Q: What does r²SCAN + SOC give for mobile holes (h⁺) in BaBiNbO6 (P-31c, No. 163) (remark: The holes are so heavy that they may hop rather than move in bands, which the calculation assumes)?
A: The Seebeck coefficient at 600 K (doping 1e+18 per cm³) is 889 μV/K, the Seebeck coefficient at 600 K (doping 1e+19 per cm³) is 691 μV/K, the Seebeck coefficient at 600 K (doping 1e+20 per cm³) is 492 μV/K and the Seebeck coefficient at 600 K (doping 1e+21 per cm³) is 295 μV/K.

Q: What does r2SCAN give for orthorhombic zinc germanium dinitride?
A: The mean longitudinal polar phonon is 84 meV.

Task: estimate the r²SCAN+U result for Ba3CoSn2O9 (P-3m1, No. 164).
Answer: rms displacement along one axis at 298 K (Ba) 0.076 Å, rms displacement along one axis at 298 K (Co) 0.076 Å, rms displacement along one axis at 298 K (Sn) 0.053 Å and rms displacement along one axis at 298 K (O) 0.087 Å

Task: estimate the r²SCAN+U result for Mn4Ta2O9 (P-3c1, No. 165).
Answer: rms displacement at 298 K (Mn, c) 0.089 Å, rms displacement at 298 K (Mn, perpendicular to c) 0.078 Å, rms displacement at 298 K (Ta, c) 0.060 Å, rms displacement at 298 K (Ta, perpendicular to c) 0.065 Å, rms displacement at 298 K (O, c) 0.086 Å and rms displacement at 298 K (O, perpendicular to c) 0.079 Å

Q: What does r2SCAN give for B2 strontium monosulfide?
A: The rms displacement along one axis at 298 K (Sr) is 0.140 Å and the rms displacement along one axis at 298 K (S) is 0.118 Å.

Task: estimate the r2SCAN result for Cr5Ge3 (I4/mcm, No. 140) (600 K).
Answer: median free path (heat carriers) 3.4 nm, median speed (heat carriers) 2.3 km/s and median lifetime (heat carriers) 1.4 ps

Q: What does r²SCAN+rVV10 and r²SCAN give for tetragonal CsPb2Cl5 (I4/mcm, No. 140)?
A: The electron Frohlich coupling is 4.90, the electron polaron binding is 106 meV and the mean longitudinal polar phonon is 20 meV.

Q: What does HSE06 + SOC give for mobile holes (h⁺) in La3YS6 (R-3, No. 148)?
A: The Seebeck coefficient at 600 K (doping 1e+18 per cm³) is 713 μV/K, the Seebeck coefficient at 600 K (doping 1e+19 per cm³) is 516 μV/K, the Seebeck coefficient at 600 K (doping 1e+20 per cm³) is 321 μV/K and the Seebeck coefficient at 600 K (doping 1e+21 per cm³) is 145 μV/K.

Q: What does r2SCAN give for RbErO2 (R-3m, No. 166) (600 K)?
A: The frequency below which heat is carried in 100 nm grains (50%) is 91 cm-1 and the frequency below which heat is carried in 100 nm grains (90%) is 177 cm-1.

Task: estimate the HSE06 + SOC result for holes in TaGa3 (I4/mmm).
Answer: Seebeck coefficient at 900 K (doping 1e+18 per cm³) -16 μV/K, Seebeck coefficient at 900 K (doping 1e+19 per cm³) -16 μV/K, Seebeck coefficient at 900 K (doping 1e+20 per cm³) -12 μV/K and Seebeck coefficient at 900 K (doping 1e+21 per cm³) 28 μV/K

Q: What does PBEsol+U give for melilite-type Eu2MnSi2O7?
A: The elastic constant (C11) is 140 GPa, the elastic constant (C12) is 82.4 GPa, the elastic constant (C13) is 57.9 GPa, the elastic constant (C33) is 133 GPa, the elastic constant (C44) is 33.0 GPa and the elastic constant (C66) is 45.1 GPa.

Task: estimate the r2SCAN result for NaAlSi3O8 (P-1).
Answer: highest phonon frequency 1227 cm-1, highest longitudinal phonon frequency at gamma 1227 cm-1, mean phonon frequency 513 cm-1, Debye temperature of the mean phonon frequency 985 K, widest phonon gap 158 cm-1 and zero point energy 95.5 meV/atom

Task: estimate the r²SCAN + SOC result for conduction electrons in BaIn2Te4 (Cccm, No. 66).
Answer: Seebeck coefficient at 600 K (doping 1e+18 per cm³) -431 μV/K, Seebeck coefficient at 600 K (doping 1e+19 per cm³) -241 μV/K and Seebeck coefficient at 600 K (doping 1e+20 per cm³) -110 μV/K

Task: estimate the r2SCAN result for YWN3 (C2/c, No. 15).
Answer: hole Frohlich coupling 1.54, hole polaron binding 100 meV, hole polaron mass 1.5 m_e and mean longitudinal polar phonon 65 meV

Task: estimate the HSE06 result for Ag2AlBS4 (I-4).
Answer: electronic permittivity 5.70, refractive index 2.39, birefringence 0.088, reflectance below the gap 0.168 and electronic polarisability 21.7 Å³ per formula unit

Q: What does r2SCAN give for CaBO2(OH) (P21/c)?
A: The highest phonon frequency is 2936 cm-1, the mean phonon frequency is 709 cm-1, the Debye temperature of the mean phonon frequency is 1360 K, the widest phonon gap is 1259 cm-1, the zero point energy is 131.8 meV/atom and the isochoric specific heat at 298 K is 0.846 J/(g K).